MnCs2TeO6 in P-6m2, No. 187 by r²SCAN+U → magnetic moment 0.00 μ_B/atom
IrIn6O12 in R-3, No. 148 by r2SCAN meta-GGA → magnetic moment 0.00 μ_B/atom
Ti2SiO6 in P-1 by r2SCAN meta-GGA → magnetic moment 0.00 μ_B/atom
SnScNaS4 in Pmma, No. 51 by r2SCAN meta-GGA → magnetic moment 0.00 μ_B/atom